Calculations on Bi₅Sc₆Te (space group C2/m, monoclinic) with anisotropic Eliashberg theory in r2SCAN yield a r2SCAN superconducting critical temperature from the anisotropic Eliashberg equations of 0.0 K.